Simulation summary

crystal; space group; system; method; result
La2Cu2Ga; P4/mbm; -; r2SCAN+D4; mean atomic volume 22.6 Å³ per atom
La2Cu4Ga3Sn; C222; silicon on the gallium site (Si_Ga) (5-fold site), substitution level 1/9; PBEsol; substitutional energy -0.62 eV